{"formula": "delta′-LiAl₃", "sg": "Pm3̄m", "case": "(111) surface, 11.6 Å film", "xc": "PBE+D2", "remark": "doubtful: it includes the strain energy of another functional's geometry", "surface formation energy [J m⁻²]": 1.1}
{"formula": "SnSeS", "sg": "Imma", "case": "(110) surface, 10.6 Å film", "xc": "DFT-PBE", "EA [eV]": 5.2}
{"formula": "Rb₃KSe₂Br₁₂", "sg": "P4̄m2", "xc": "PET-OMat-S (machine-learned potential)", "volume [A^3/atom]": 35}
{"formula": "orthorhombic PdSi", "case": "(010) surface, 5.2 Å film", "xc": "MACE-MPA-0 (machine-learned potential)", "surface formation energy [J m⁻²]": 1.3}
{"formula": "WNbTe4", "case": "sheet", "xc": "DFT (r2SCAN)", "a [Å]": 3.625, "b-axis length [Å]": 6.273, "vertical distance between the top and bottom atoms [Å]": 3.776}
{"formula": "Na3SbSe3S", "sg": "R3m", "xc": "PET-OMat-S (machine-learned potential)", "volume [A^3/atom]": 26}
{"formula": "trigonal Te", "sg": "P3₁21", "case": "(0001) surface, 9.9 Å film", "xc": "PBE+D3(BJ)", "work function [eV]": 4.4, "expt.": "Te (P3121): work function 4.73 eV (thermal work function)"}
{"formula": "ZnAlCrS4", "sg": "Imma", "xc": "DFT-PBEsol", "net magnetic moment μ [μB/atom]": 0.4}
{"formula": "Bi₂InSbS₂Te₄", "case": "Pb dopant on a Bi site (Pb_Bi) (site 2 of 2) in a sheet, 1 in 4", "xc": "DFT (r2SCAN)", "a [Å]": 4.168, "b-axis length [Å]": 7.392, "vertical distance between the top and bottom atoms [Å]": 6.900, "average nearest-neighbor distance at the 6-coordinate dopant site [Å]": 3.113, "relative variation of the area per atom [%]": -0.754}
{"formula": "PdNiSi₂", "sg": "P2₁/m", "xc": "DFT-PBE", "DOS within ~0.2 eV of EF [states/eV per atom]": 0.311}
{"formula": "In₂S₂Se", "sg": "C2", "xc": "DFT-PBE", "a [Å]": 11.70, "b-axis length [Å]": 6.784, "cell parameter along the c axis [Å]": 7.164, "density [g cm⁻³]": 5.146, "⟨dNN⟩ [Å]": 2.611, "lattice parameter β (conventional cell) [°]": 122.2}
{"formula": "Ta₂AsPO₁₀", "sg": "C2", "xc": "PBEsol0", "theoretical bandgap energy [eV]": 5.9}